Formula & System & Method & Remark & Ionization potential [eV] \\
\hline
WMoO6 & sheet & DFT (PBEsol) & doubtful & 8.21 \\
InTe & 2D sheet & DFT (PBEsol) & - & 5.49 \\
GeSb$_2$Se$_4$ & 2D sheet, -2% uniaxial strain in its plane, at right angles to a shortest lattice vector & DFT-LDA & doubtful & 4.82 \\
GaInTe$_2$ & 2D sheet & DFT (PBE) & doubtful & 5.39 \\
TaLuS$_2$Se$_2$ & 2D sheet, +1% biaxial strain in its plane & rSCAN & doubtful & 5.91 \\
Sb$_2$SeTe$_2$ & 2D sheet, +0.75% biaxial strain in its plane & DFT (PBEsol) & doubtful & 5.52 \\
SnHfS$_4$ & 2D sheet & HSE06 hybrid DFT & - & 7.27 \\
GaSe & 2D sheet, +0.8% biaxial strain in its plane & DFT (PBEsol) & - & 5.84 \\
AlCl3 (aluminum trichloride) & sheet, +2% biaxial strain in its plane & DFT-LDA & - & 8.09 \\
BiSbSTe$_2$ & 2D sheet, -0.5% biaxial strain in its plane & HSE06 hybrid DFT & - & 5.46 \\
Sc2In2SeS3Te2 & sheet & HSE06 hybrid DFT & doubtful & 5.99 \\
SnGeO$_2$ & 2D sheet & DFT (PBEsol) & doubtful & 5.25 \\
MoWSe$_4$ & 2D sheet, +2% biaxial strain in its plane & r2SCAN meta-GGA & - & 5.54 \\
GeSn3O4 & sheet & PBE+D3 & doubtful & 4.91 \\
Sb$_2$Te$_3$ & 2D sheet & DFT (PBE) & - & 5.01 \\
SiF$_4$ & 2D sheet & PBE0 & - & 12.90 \\
Bi$_2$Se$_2$Te & 2D sheet & RPBE+D3 & - & 5.88 \\
ZnMgAsCl & 2D sheet, +1% biaxial strain in its plane & PBEsol+D3(BJ) & doubtful & 5.13 \\
GaN & 2D sheet & HSE06@PBE & - & 6.21 \\
GeSb$_2$Se$_2$Te$_2$ & 2D sheet & DFT (PBE) & doubtful & 5.17 \\
Sn$_3$GeSSe$_7$ & 2D sheet & PW91 & - & 6.06 \\
AlSe & 2D sheet & r2SCAN meta-GGA & - & 6.04 \\
MoTe$_2$ & 2D sheet, +2.4% biaxial strain in its plane & HSE06@PBE & - & 5.06 \\
WMoTe$_3$S & 2D sheet & DFT (PBEsol) & - & 4.92 \\
Sn$_2$HfSSe$_5$ & 2D sheet, +1.5% biaxial strain in its plane & DFT (PBEsol) & - & 6.00 \\
In2Sb2S3Te2Se & sheet, on the lattice of Bi2Sb2S3Te2Se & DFT (PBE) & doubtful & 5.04 \\
Mo$_3$WSSe$_7$ & 2D sheet, +2% biaxial strain in its plane & PBE+SOC & doubtful & 5.40 \\
Mo$_2$ZrO$_8$ & 2D sheet & revPBE & - & 8.71 \\
Ga4TeSeS2 & sheet & DFT-LDA & doubtful & 5.79 \\
PtSSe & 2D sheet & WC & doubtful & 6.16 \\
Tl$_4$O$_3$ & 2D sheet, +2% biaxial strain in its plane & DFT-LDA & - & 4.99 \\
PtSe$_2$ & 2D sheet, +1% biaxial strain in its plane & DFT (PBE) & - & 5.71 \\